When an O atom (neighbours Ga at 1.87 Å (which has 4 O), In at 2.07 Å (5 O), In at 2.24 Å (6 O); 1.81 Å from the defect) at an O vacancy (charge +2; the missing O was bonded to 2 In and 1 Ga; nearest metals Ga at 2.1 Å, In at 2.3 Å, In at 3.2 Å, In at 3.2 Å and Zn at 4.0 Å) in amorphous InGaZnO4 of low density (4.75 g/cm³) (1 eV broadening, energy scale calibrated to ZnO's measured peak) is calculated with LAK with a full core hole on r2SCAN geometries (remark: such values missed their lab check; a learned potential made the glass; includes a lasting rearrangement of the glass), the photon energy at which the O K-edge absorption cross section first reaches 0.25 Mb is 531.37 eV, the center of gravity of the O K-edge absorption from 528 to 548 eV is 538.36 eV, the X-ray absorption peak energy Ep (O K edge, 1st of 4 peaks) is 532.9 eV, the absorption peak position E_peak at the O K edge (peak 2 of 4) is 535.2 eV, the E_peak (O K-edge absorption, peak 3 of 4) is 537.9 eV and the oxygen K-edge absorption peak energy (4th of 4 peaks) is 546.4 eV.
We ran r2SCAN with a full core hole on an O atom (neighbours Ga at 1.83 Å (which has 4 O), Ga at 1.93 Å (4 O), Ga at 1.94 Å (5 O)) in amorphous In-Ga oxide (In:Ga = 1:2) (defect-free, quenched sample 6, 1 eV broadening, energy scale calibrated to ZnO's measured peak) (remark: such values missed their lab check; a learned potential made the glass) and found that its photon energy at which the O K-edge absorption cross section first reaches 0.25 Mb is 532.99 eV, its center of gravity of the O K-edge absorption from 528 to 548 eV is 538.56 eV, its X-ray absorption peak energy Ep (O K edge, 1st of 3 peaks) is 534.6 eV, its absorption peak position E_peak at the O K edge (peak 2 of 3) is 538.1 eV and its E_peak (O K-edge absorption, peak 3 of 3) is 546.1 eV.
When an O atom (neighbours Ga at 1.80 Å (which has 4 O), Ga at 1.92 Å (5 O), In at 2.16 Å (6 O)) in amorphous In-Ga-O with In:Ga = 2:1 (defect-free, quenched sample 5, 1 eV broadening, energy scale calibrated to ZnO's measured peak) is calculated with r2SCAN with a full core hole (remark: such values missed their lab check; a learned potential made the glass), the photon energy at which the O K-edge absorption cross section first reaches 0.25 Mb is 532.20 eV, the center of gravity of the O K-edge absorption from 528 to 548 eV is 538.78 eV, the X-ray absorption peak energy Ep (O K edge, 1st of 3 peaks) is 534.4 eV, the absorption peak position E_peak at the O K edge (peak 2 of 3) is 540.3 eV and the E_peak (O K-edge absorption, peak 3 of 3) is 545.4 eV.
We ran LAK with a full core hole on r2SCAN geometries on an O atom (neighbours Zn at 1.93 Å (which has 4 O), Zn at 1.96 Å (5 O), Zn at 1.97 Å (4 O), In at 2.08 Å (5 O)) in amorphous oxide with a metal composition of In:Ga:Zn = 3:2:1 (defect-free, quenched sample 3, 1 eV broadening, energy scale calibrated to ZnO's measured peak) (remark: such values missed their lab check; a learned potential made the glass) and found that its photon energy at which the O K-edge absorption cross section first reaches 0.25 Mb is 532.40 eV, its center of gravity of the O K-edge absorption from 528 to 548 eV is 538.62 eV, its X-ray absorption peak energy Ep (O K edge, 1st of 3 peaks) is 535.8 eV, its absorption peak position E_peak at the O K edge (peak 2 of 3) is 539.4 eV and its E_peak (O K-edge absorption, peak 3 of 3) is 546.9 eV.
We ran LAK with a full core hole on r2SCAN geometries on an O atom (neighbours Ga at 1.81 Å (which has 4 O), Ga at 1.91 Å (5 O), Zn at 1.99 Å (4 O)) in amorphous Ga-Zn-O with Ga:Zn = 2:1 (defect-free, quenched sample 4, 1 eV broadening, energy scale calibrated to ZnO's measured peak) (remark: such values missed their lab check; a learned potential made the glass) and found that its photon energy at which the O K-edge absorption cross section first reaches 0.25 Mb is 532.42 eV, its center of gravity of the O K-edge absorption from 528 to 548 eV is 538.88 eV, its X-ray absorption peak energy Ep (O K edge, 1st of 4 peaks) is 534.3 eV, its absorption peak position E_peak at the O K edge (peak 2 of 4) is 535.7 eV, its E_peak (O K-edge absorption, peak 3 of 4) is 538.0 eV and its oxygen K-edge absorption peak energy (4th of 4 peaks) is 543.5 eV.
When an O atom (neighbours Ga at 1.85 Å (which has 5 O), Ga at 2.02 Å (5 O), In at 2.09 Å (6 O)) in amorphous oxide with a metal composition of In:Ga:Zn = 2:3:1 (defect-free, quenched sample 2, 1 eV broadening, energy scale calibrated to ZnO's measured peak) is calculated with LAK with a full core hole on r2SCAN geometries (remark: such values missed their lab check; a learned potential made the glass), the photon energy at which the O K-edge absorption cross section first reaches 0.25 Mb is 531.70 eV, the center of gravity of the O K-edge absorption from 528 to 548 eV is 538.66 eV, the X-ray absorption peak energy Ep (O K edge, 1st of 4 peaks) is 533.4 eV, the absorption peak position E_peak at the O K edge (peak 2 of 4) is 536.3 eV, the E_peak (O K-edge absorption, peak 3 of 4) is 540.2 eV and the oxygen K-edge absorption peak energy (4th of 4 peaks) is 543.1 eV.
When an O atom (neighbours Zn at 1.89 Å (which has 3 O), Zn at 2.06 Å (4 O), Zn at 2.06 Å (4 O), In at 2.25 Å (5 O); 1.57 Å from the defect) at an O vacancy (charge +2; the missing O was bonded to 1 In and 3 Zn; nearest metals Zn at 2.1 Å, Zn at 2.1 Å, In at 2.5 Å, Zn at 2.8 Å and In at 3.3 Å) in amorphous In-Zn-O with In:Zn = 1:3 (1 eV broadening, energy scale calibrated to ZnO's measured peak) is calculated with r2SCAN with half a core hole (remark: such values missed their lab check; a learned potential made the glass), the photon energy at which the O K-edge absorption cross section first reaches 0.25 Mb is 531.76 eV, the center of gravity of the O K-edge absorption from 528 to 548 eV is 538.55 eV, the X-ray absorption peak energy Ep (O K edge, 1st of 5 peaks) is 534.2 eV, the absorption peak position E_peak at the O K edge (peak 2 of 5) is 536.0 eV, the E_peak (O K-edge absorption, peak 3 of 5) is 540.3 eV and the oxygen K-edge absorption peak energy (4th of 5 peaks) is 543.8 eV.
We ran LAK with a full core hole on r2SCAN geometries on an O atom (neighbours In at 2.01 Å (which has 4 O), In at 2.07 Å (6 O), In at 2.10 Å (6 O)) in amorphous In-Zn-O with In:Zn = 1:1 (defect-free, quenched sample 7, 1 eV broadening, energy scale calibrated to ZnO's measured peak) (remark: such values missed their lab check; a learned potential made the glass) and found that its photon energy at which the O K-edge absorption cross section first reaches 0.25 Mb is 531.31 eV, its center of gravity of the O K-edge absorption from 528 to 548 eV is 538.21 eV, its X-ray absorption peak energy Ep (O K edge, 1st of 4 peaks) is 533.8 eV, its absorption peak position E_peak at the O K edge (peak 2 of 4) is 537.0 eV, its E_peak (O K-edge absorption, peak 3 of 4) is 538.9 eV and its oxygen K-edge absorption peak energy (4th of 4 peaks) is 544.3 eV.
We ran r2SCAN with half a core hole on the mean spectrum of 8 random O atoms in amorphous oxide with a metal composition of In:Ga:Zn = 1:2:1 (defect-free, quenched sample 6, 1 eV broadening, energy scale calibrated to ZnO's measured peak) (remark: such values missed their lab check; a learned potential made the glass) and found that its photon energy at which the O K-edge absorption cross section first reaches 0.25 Mb is 531.90 eV, its center of gravity of the O K-edge absorption from 528 to 548 eV is 538.83 eV and its energy position E_max of the only O K-edge XAS maximum is 536.7 eV.